Simulation summary

r2SCAN meta-GGA run on Li2Be6GeN6 (space group P-31m) finished: ρ = 3.53 g cm⁻³, cohesion energy = 4.80 eV per atom
r2SCAN meta-GGA run on Sc5MoS9 (space group R3, No. 146) finished: ρ = 3.27 g cm⁻³, energy relative to competing phases = 75 meV/atom, cohesion energy = 5.38 eV per atom
r2SCAN+rVV10 run on RbPaS3 (space group I4/mcm, No. 140) finished: ρ = 4.82 g cm⁻³, cohesion energy = 5.19 eV per atom
r2SCAN+D4 run on Sb2Te2S (space group R-3m, No. 166) finished: ρ = 5.84 g cm⁻³, energy relative to competing phases = 3 meV/atom
r2SCAN meta-GGA run on Na3Li2Co3N3 (space group P-62m, No. 189) finished: ρ = 3.19 g cm⁻³, cohesion energy = 3.39 eV per atom
r2SCAN+U run on Ba2VWO6 (space group Fm-3m, No. 225) finished: ρ = 7.65 g cm⁻³
DFT (PBE) run on ThUB8 (space group Cmmm, No. 65) finished: ρ = 8.93 g cm⁻³, cohesion energy = 6.81 eV per atom, density of states at the Fermi level = 0.59 per eV per atom
r2SCAN+U run on Rb2LiMoF6 (space group Fm-3m, No. 225) finished: ρ = 4.44 g cm⁻³, energy relative to competing phases = -23 meV/atom
r2SCAN meta-GGA run on K2NbS3 (space group C2/m, No. 12) finished: ρ = 2.72 g cm⁻³, energy relative to competing phases = 35 meV/atom, cohesion energy = 4.24 eV per atom
r2SCAN meta-GGA run on Sr2CuFeN2 (space group P42/mnm, No. 136) finished: ρ = 5.08 g cm⁻³, energy relative to competing phases = 78 meV/atom, cohesion energy = 4.17 eV per atom
r2SCAN+U run on CoMnO4 (space group I41md, No. 109) finished: ρ = 5.53 g cm⁻³, energy relative to competing phases = 94 meV/atom
DFT (PBE) run on Rb2TiSe3 (space group Cmcm) finished: ρ = 3.78 g cm⁻³, cohesion energy = 3.70 eV per atom
r2SCAN meta-GGA run on CsAuO2 (space group Cmcm, No. 63) finished: ρ = 6.08 g cm⁻³, energy relative to competing phases = -103 meV/atom, cohesion energy = 3.31 eV per atom
r2SCAN meta-GGA run on Zr3BiN (space group Cmcm) finished: ρ = 8.69 g cm⁻³, energy relative to competing phases = 10 meV/atom, cohesion energy = 5.84 eV per atom, density of states at the Fermi level = 0.54 per eV per atom
r2SCAN meta-GGA run on Lu2ZrSeS4 (space group Cm) finished: ρ = 5.40 g cm⁻³, energy relative to competing phases = 24 meV/atom, cohesion energy = 5.65 eV per atom
r2SCAN meta-GGA run on Li5CuTl2Pb (space group Cmmm, No. 65) finished: ρ = 6.93 g cm⁻³, energy relative to competing phases = 105 meV/atom, cohesion energy = 2.26 eV per atom, density of states at the Fermi level = 0.31 per eV per atom